First-principles data

Mo<sub>2</sub>SiP [Imm2] by r²SCAN => imaginary dielectric function ε<sub>2</sub> (interband only) at 3 eV 16, imaginary dielectric function ε<sub>2</sub> (interband only) at 5 eV 13